Simulation summary

V2WO8 (#1) (P1 order with 30% unlike pairs) was studied in DFT-r2SCAN, where its total energy with respect to the Cm configuration with 20% unlike-atom pairs equals 21.50 meV/atom.